Calculated properties

Q: What does r2SCAN give for a Tl atom occupying a Cd lattice site (Tl_{Cd}) in alpha-CdP2 (1 in 8)?
A: The ΔE_sub is 1.4 eV.

Task: estimate the r2SCAN+D3(BJ) result for monoclinic Pt3S2Se3Te (Cm, monoclinic).
Answer: mean interlayer d-spacing 5.269 Å

Task: estimate the optPBE-vdW result for tetragonal CaScSe2(110) surface (P4/mmm, tetragonal) (5.6 Å film) (remark: doubtful: it includes the strain energy of another functional's geometry).
Answer: surface energy γ 0.5 J/m^2

Task: estimate the HSE06 result for monoclinic Au2PdSn6 (C2/m, monoclinic).
Answer: theoretical electronic band gap 0.0 eV

Q: What does PBEsol give for a W atom occupying a Ta lattice site (W_{Ta}) (site 3 of 3) in trigonal Al2C4Ta5Zr (P-3m1, trigonal) (1 in 20)?
A: The density of states within about 0.4 eV of the Fermi energy is 0.257 states/eV per atom.

Q: What does PBEsol give for tetragonal AlAu8 (I4/mmm, tetragonal)?
A: The ΔEf is -0.1 eV/atom.

Task: estimate the PBEsol result for AlIn5P2As3Sb (Pm).
Answer: incompressibility 58 GPa

Task: estimate the r2SCAN result for pyrite-type O2Pb.
Answer: a 5.366 Å

Q: What does PBEsol+U give for a Pt atom occupying a Zn lattice site (Pt_{Zn}) in ilmenite-type O3SiZn (25% Pt)?
A: The theoretical largest energy gap near the Fermi level is 0.879 eV and the theoretical gap between the highest occupied and lowest unoccupied levels is 0.879 eV.

Task: estimate the PBEsol result for rhombohedral CaCuGaPd(11-20) surface (R3m, rhombohedral) (4.3 Å film).
Answer: density of states within about 0.2 eV of the Fermi energy 0.285 states/eV per atom

Q: What does MS-PBEl give for tetragonal GaGeIr2La(100) surface (P4/nmm, tetragonal) (12.6 Å film) (remark: doubtful: it includes the strain energy of another functional's geometry)?
A: The surface energy γ is 1.4 J/m^2.

Task: estimate the PBEsol result for CoMg2In2 (P4/mmm).
Answer: ΔEf 0.1 eV/atom

Q: What does r2SCAN+rVV10 give for a Pt atom occupying a Ni lattice site (Pt_{Ni}) in tetragonal NiSiZr (P4/nmm, tetragonal) (1 in 8)?
A: The density of states within about 0.4 eV of the Fermi energy is 0.551 states/eV per atom.

Q: What does HSE06 give for KCaClBr2 (Cmcm)?
A: The ΔEf is -2.2 eV/atom.

Task: estimate the rev-vdW-DF2 result for rhombohedral AlGa2Pd4Sc (R-3m, rhombohedral) (remark: doubtful: it includes the strain energy of another functional's geometry).
Answer: ΔEf -0.8 eV/atom

Q: What does r2SCAN give for trigonal C3HfSi2 (P3m1, trigonal)?
A: The a is 3.226 Å and the lattice parameter c is 16.15 Å.

Q: What does SCAN+rVV10 give for tetragonal AgSe2Y (P-42_1m, tetragonal)?
A: The theoretical largest energy gap near the Fermi level is 1.272 eV and the theoretical gap between the highest occupied and lowest unoccupied levels is 1.272 eV.

Q: What does PBEsol give for rhombohedral F3Ir(10-10) surface (R-3c, rhombohedral) (5.7 Å film)?
A: The EA is 5.9 eV.

Task: estimate the vdW-DF2 result for the (100) surface of AgCd2AlS4 (I-42m) (14.3 Å film).
Answer: ionization energy 6.6 eV

Q: What does r2SCAN give for a neutral Ta-on-Hf antisite (Ta_{Hf}) in orthorhombic C2HfTa2 (Immm, orthorhombic) (35-atom cell, from the pure elements)?
A: The defect formation energy is 0.8 eV.

Task: estimate the MS-B86bl result for a nanosheet of MoTe2.
Answer: ionization energy 4.9 eV

Q: What does PBEsol give for a Co atom occupying a Mo lattice site (Co_{Mo}) in D019 Ir3Mo (16.7% Co)?
A: The density of states within about 0.4 eV of the Fermi energy is 0.671 states/eV per atom, the spin polarization P close to the Fermi level is -8.71 %, the total spin magnetic moment of the cell is 3.113 μB and the maximum local spin moment is 1.957 μB.

Q: What does HSE06 give for triclinic Co2Cu6Pd3Pt5 (P1, triclinic) (remark: doubtful: it includes the strain energy of another functional's geometry)?
A: The ΔEf is -0.2 eV/atom.

Q: What does r2SCAN+SOC give for a neutral Ru vacancy (next to 6 Hf and 6 Ru) in HfWRuC (P-6m2) (32-atom cell)?
A: The density of states within about 0.4 eV of the Fermi energy is 0.527 states/eV per atom.